Simulation summary

CoPdFe6Pt2Ni6 in Cm
functional: SOGGA11
density of states within about 0.4 eV of the Fermi level: 1.180 states/eV per atom
spin polarisation near the Fermi level: -41.21 %
largest spin moment on one atom: 2.687 μB

TiV3Co8 in P-4m2, on the lattice of TiV3Cr8
functional: PBEsol
density of states within about 0.4 eV of the Fermi level: 1.719 states/eV per atom
spin polarisation near the Fermi level: -15.03 %
largest spin moment on one atom: 1.105 μB

TiCrIrZn in F-43m, spins tetrahedral
functional: LDA
density of states within about 0.4 eV of the Fermi level: 0.674 states/eV per atom
largest spin moment on one atom: 2.478 μB
energy relative to the parallel start: 196.7 meV per Cr atom

Hf2Nb3MoN6 in Amm2, under biaxial strain of -3% in the (001) plane
functional: HSE06
density of states within about 0.4 eV of the Fermi level: 0.259 states/eV per atom
energy relative to the unstrained cell: 43.46 meV/atom
mean in-plane stress, positive in tension: -22.58 GPa

Mn2Fe2Al7 in C2/m
functional: PBEsol
density of states within about 0.4 eV of the Fermi level: 0.732 states/eV per atom
spin polarisation near the Fermi level: -4.76 %
largest spin moment on one atom: 0.339 μB

Mn2Pd3Al in P4mm, AFM, alternating (110) planes
functional: r2SCAN
density of states within about 0.4 eV of the Fermi level: 0.477 states/eV per atom
largest spin moment on one atom: 4.130 μB

Fe4CoNi15 in P4/mmm, -3% uniaxial strain along [110]
functional: optPBE-vdW
density of states within about 0.4 eV of the Fermi level: 1.014 states/eV per atom
spin polarisation near the Fermi level: -64.43 %
largest spin moment on one atom: 2.793 μB

Hf4CP in I4_1md
functional: PBEsol
density of states within about 0.4 eV of the Fermi level: 0.461 states/eV per atom

Mg2Ni10As3P in C2
functional: WC
density of states within about 0.4 eV of the Fermi level: 0.629 states/eV per atom

Se in Cmme, at 4.5 GPa
functional: rVV10
density of states within about 0.4 eV of the Fermi level: 0.605 states/eV per atom

ZrPt5Co2 in I4/mmm, AFM, alternating (001) planes
functional: HSE06
density of states within about 0.4 eV of the Fermi level: 0.293 states/eV per atom
largest spin moment on one atom: 2.494 μB
energy relative to the ferromagnetic start: -29.14 meV per Co atom

Pd8AuGe2 in C2/m, under biaxial strain of +1.5% in the (001) plane
functional: PBEsol
density of states within about 0.4 eV of the Fermi level: 0.496 states/eV per atom
energy relative to the unstrained cell: 4.422 meV/atom
mean in-plane stress, positive in tension: 3.114 GPa

Sc6CuTeSe in P-62c
functional: HISS+SOC
density of states within about 0.4 eV of the Fermi level: 0.633 states/eV per atom

MgHg2Hf3Ti3Ag3 in Cmm2
functional: optB86b-vdW
density of states within about 0.4 eV of the Fermi level: 0.662 states/eV per atom

Nb2CoIrCu8 in P-4m2, keeping the Nb2CoIrNi8 lattice
functional: r2SCAN
remark: doubtful
density of states within about 0.4 eV of the Fermi level: 0.390 states/eV per atom

HgInGa4Se8 in P-42m
functional: LDA
density of states within about 0.4 eV of the Fermi level: 0.270 states/eV per atom